First-principles data

| compound | system | theory | remark | result |
|---|---|---|---|---|
| P-doped amorphous SiO2 (PSG) with eight Si atoms for every P atom (simulation cell Si32P4O74) | reaction Si-O + HF → Si-F + H-O of one molecule with one Si-O bond, one site chosen for a low-lying TS, d(Si–O) = 1.62 Å, ∠Si–O–Si = 132°, 4 O on the attacked Si, 2 Si on the leaving O | rev-vdW-DF2 on r2SCAN+rVV10 geometries | the same calculation in r2SCAN+rVV10 missed its lab check on reaction energies; the glass is a bond-switching model | energy change on reaction, starting from the free gas and the gas-free glass (negative when favoured) -0.45 eV |
| elementary step N(CH3)2* → CH3NCH2* + H* on the Al-terminated (110) surface of γ-TiAl | - | rev-vdW-DF2 | not checked against measurements | energy change of the surface reaction, each species adsorbed on its own 0.08 eV |
| dissociation of adsorbed Ti(NH3)Cl4 into adsorbed Ti(NH2)Cl4 and H on the N/Ti-terminated TiN(100) surface | - | optB88-vdW//rev-vdW-DF2 | this method puts whole depositions too far uphill | energy change of the surface reaction, each species adsorbed on its own 0.81 eV |
| C2H2* → 2 CH* on Zn-precovered Ir(111) (15.5 Zn/nm²) | simulation cell of 1.03 nm² in the surface plane | rev-vdW-DF2 | not checked against measurements | energy change of the surface reaction, each species adsorbed on its own 1.85 eV |
| the reaction (CH3)2NNH2* → N(CH3)2* + NH2* on Cu(111) | - | rev-vdW-DF2 | not checked against measurements | energy change of the surface reaction, each species adsorbed on its own -0.48 eV |
| the reaction SiCl3I* → SiCl2I* + Cl* on Si-terminated HfSi(210) (axes b < c < a) | - | optB88-vdW//rev-vdW-DF2 | not checked against measurements; an adsorbate has partly split | energy change of the surface reaction, each species adsorbed on its own -1.08 eV |
| CO dissociation (CO* → C* + O*) on Mo(110) with atomic carbon preadsorbed at 8.9 nm⁻² | simulation cell of 1.12 nm² in the surface plane | rev-vdW-DF2 | not checked against measurements; the surface itself rearranges; the layer rearranges into a higher form than its reference, and a lower one may exist; the layer has a lower arrangement that the search missed; may include a further rebuilding of the surface | energy change of the surface reaction, each species adsorbed on its own -1.65 eV |
| SiF2I2(ads) → SiFI2(ads) + F(ads) on Ni-terminated δ-Ni2Si(100) (axes b < a < c) | - | RPBE//rev-vdW-DF2 | not checked against measurements | energy change of the surface reaction, each species adsorbed on its own -0.49 eV |
| the reaction cyclo[C(CH2CH3)CH2CH2CH2CH2CH]* → cyclo[C(CH2CH3)CH2CH2CH2CHCH]* + H* on Ru(10-11) | - | RPBE//rev-vdW-DF2 | not checked against measurements | energy change of the surface reaction, each species adsorbed on its own -0.52 eV |
| amorphous SiO2 with 4.1 OH per nm² | reaction O-H* + GeCl4 → O-GeCl3* + HCl, 1.45 nm² cell | rev-vdW-DF2//r2SCAN+rVV10 | not checked against measurements; one patch of a glass that a learned potential made; the slab has a lower form | ΔE_rxn (separated reactants → adsorbed products) -0.11 eV; energy of the separated products relative to the separated reactants 0.21 eV; desorption energy E_des of the gas-phase product 0.32 eV |
| the reaction CCHCHC* → CHCHC* + C* on Si-terminated C49-TiSi2(021) (axes a < c < b) | - | RPBE//rev-vdW-DF2 | not checked against measurements | energy change of the surface reaction, each species adsorbed on its own -0.29 eV |
| clean Si(001)-2x1 | reaction GeH3Cl(g) → GeH3* + Cl* (dissociative adsorption; the two halves go to facing atoms of two dimer rows) at whichever two nearby dimer atoms give the lowest path (bare Si and bare Si), 2.36 nm² slab cell | rev-vdW-DF2//r2SCAN+rVV10 | not checked against measurements; a state with two lone dangling bonds may have a lower, spin-polarized form | ΔE_rxn from the separated reactants to the product -2.06 eV |
| formation of SiH2* and H* from adsorbed SiH3 on (010)-oriented ScSi with Sc/Si surface termination (Miller indices for c < a < b) | - | r2SCAN+rVV10//rev-vdW-DF2 | not checked against measurements; the program warned about an electronic state | energy change of the surface reaction, each species adsorbed on its own -0.18 eV |
| amorphous Al2O3 with 7.2 OH per nm² | reaction O-H* + Ru(tmm)(CO)3 → O-Ru(CO)3(tmm·H)* (Ru(tmm)(CO)3 = tricarbonyl(trimethylenemethane)ruthenium) at a full inhibitor layer of bis(dimethylamino)dimethylsilane (bound by SiMe2(NMe2)2 + H* → SiC4H12N* + C2H7N; 1.8 per nm²), 1.11 nm² cell | optB88-vdW//r2SCAN+rVV10 | not checked against measurements; one patch of a glass that a learned potential made; the slab has a lower form | ΔE_rxn (separated reactants → adsorbed products) 0.47 eV |
| reaction Sc(acac)* + H* → Sc* + Hacac* on Al/Sc-terminated Al3Sc(111) | Hacac: acetylacetone (enol), acac: acetylacetonate | optB88-vdW//rev-vdW-DF2 | this method puts whole depositions too far uphill | energy change of the surface reaction, each species adsorbed on its own 2.55 eV |
| surface reaction CF3CO_ads → CF3_ads + CO_ads on Rh(111) with a N precoverage of 4.0 × 10¹⁴ atoms/cm² | simulation cell of 1.01 nm² in the surface plane | rev-vdW-DF2 | not checked against measurements | energy change of the surface reaction, each species adsorbed on its own -0.79 eV |
| fragmentation of the adsorbed aluminum amidinate Al(Me-amd)(C2H5) into Al(Me-amd)* + C2H5* on NiAl(110) terminated by a layer of aluminum and nickel atoms | Me-amd: N,N'-dimethylacetamidinate | r2SCAN+rVV10//rev-vdW-DF2 | this method puts whole depositions too far uphill | energy change of the surface reaction, each species adsorbed on its own 0.61 eV |
| the reaction Co(iPr-dad)2* → Co(iPr-dad)* + iPr-dad* on Al/Co-terminated CoAl(110) | iPr-dad: 1,4-diisopropyl-1,4-diazabutadiene | RPBE//rev-vdW-DF2 | this method puts whole depositions too far uphill | energy change of the surface reaction, each species adsorbed on its own -2.27 eV |
| the reaction Mo(CH3NCH2)(N(CH3)2)3* → Mo(N(CH3)2)3* + CH3NCH2* on Si-terminated tetragonal MoSi2(112) | - | RPBE//rev-vdW-DF2 | this method puts whole depositions too far uphill | energy change of the surface reaction, each species adsorbed on its own -1.99 eV |
| reaction Ru(chd)(CO)3* → Ru(chd)(CO)2* + CO* on Ru/Si-terminated CsCl-type RuSi(110) | chd: 1,3-cyclohexadiene | rev-vdW-DF2 | this method puts whole depositions too far uphill | energy change of the surface reaction, each species adsorbed on its own -2.40 eV |
| elementary step MoO2(NH)Br2* → MoO2(NH)Br* + Br* on β-Mo2N(001) (Mo/N termination) | - | r2SCAN+rVV10//rev-vdW-DF2 | this method puts whole depositions too far uphill; the program warned about an electronic state | energy change of the surface reaction, each species adsorbed on its own -1.50 eV |
| Cu2O(100) with 5.6 bridging OH per nm² (a model of copper's native oxide) | reaction CoCp(CO)2 → Co(C5H5)(CO)* + CO (CoCp(CO)2 = dicarbonyl(cyclopentadienyl)cobalt), 1.43 nm² cell | rev-vdW-DF2//r2SCAN+rVV10 | not checked against measurements; a structure isn't fully relaxed | ΔE_rxn (separated reactants → adsorbed products) 0.61 eV; energy of the separated products relative to the separated reactants 1.15 eV; desorption energy E_des of the gas-phase product 0.54 eV |
| reaction H2* + Cl* → HCl* + H* on Si-terminated TiSi(210) (axes b < c < a) | - | optB88-vdW//rev-vdW-DF2 | not checked against measurements | energy change of the surface reaction, each species adsorbed on its own 1.22 eV |
| the reaction Al(CH2CHCH2)Cl2* → AlCl2* + CH2CHCH2* on Al/Rh-terminated RhAl(110) | - | r2SCAN+rVV10//rev-vdW-DF2 | this method puts whole depositions too far uphill | energy change of the surface reaction, each species adsorbed on its own -0.30 eV |